Simulation summary

diamond cubic Si, Te–S defect pair (TeSi–SSi), charge +1, nearly C3v symmetry
functional: r2SCAN meta-GGA
average S–Si bond length (3 bonds of the defect S, 64-site supercell, single k-point): 2.295 Å
net μ_spin: 1 μB